First-principles data

BeMgSe2 in I-42d by HSE => lattice thermal conductivity along a at 300 K by the Boltzmann equation in HSE06 20.08 W/(m K), lattice thermal conductivity along b at 300 K by the Boltzmann equation in HSE06 20.08 W/(m K), lattice thermal conductivity along c at 300 K by the Boltzmann equation in HSE06 17.30 W/(m K), free path beyond which half of the heat is carried at 300 K by the Boltzmann equation in HSE06 123.1 nm, mean lattice thermal conductivity with one isotope of each element at 300 K by the Boltzmann equation in HSE06 21.10 W/(m K), share of the heat-carrying phonons' scattering that is by four-phonon collisions at 300 K by the Boltzmann equation in HSE06 7.4 %
orthorhombic Ta2Bi2SrO9 in Cmc21 by HSE => lattice thermal conductivity along a at 300 K by the Boltzmann equation in HSE06 0.95 W/(m K), lattice thermal conductivity along b at 300 K by the Boltzmann equation in HSE06 2.11 W/(m K), lattice thermal conductivity along c at 300 K by the Boltzmann equation in HSE06 2.22 W/(m K), free path beyond which half of the heat is carried at 300 K by the Boltzmann equation in HSE06 1.9 nm, mean lattice thermal conductivity with one isotope of each element at 300 K by the Boltzmann equation in HSE06 1.76 W/(m K), share of the heat-carrying phonons' scattering that is by four-phonon collisions at 300 K by the Boltzmann equation in HSE06 14.0 %
Pt2PdMnO6 in P2/m by HSE (remark: without scattering by spins) => lattice thermal conductivity along a at 300 K by the Boltzmann equation in HSE06 25.09 W/(m K), lattice thermal conductivity along b at 300 K by the Boltzmann equation in HSE06 34.15 W/(m K), lattice thermal conductivity along c at 300 K by the Boltzmann equation in HSE06 22.88 W/(m K), mean lattice thermal conductivity with one isotope of each element at 300 K by the Boltzmann equation in HSE06 28.27 W/(m K), lattice thermal conductivity in its best direction at 300 K by the Boltzmann equation in HSE06 34.15 W/(m K)
ordered Sn0.25Ge0.25Si0.5 in Pna21 by HSE => lattice thermal conductivity along a at 300 K by the Boltzmann equation in HSE06 28.57 W/(m K), lattice thermal conductivity along b at 300 K by the Boltzmann equation in HSE06 28.87 W/(m K), lattice thermal conductivity along c at 300 K by the Boltzmann equation in HSE06 26.75 W/(m K), free path beyond which half of the heat is carried at 300 K by the Boltzmann equation in HSE06 571.8 nm, mean lattice thermal conductivity with one isotope of each element at 300 K by the Boltzmann equation in HSE06 30.72 W/(m K), share of the heat-carrying phonons' scattering that is by four-phonon collisions at 300 K by the Boltzmann equation in HSE06 6.2 %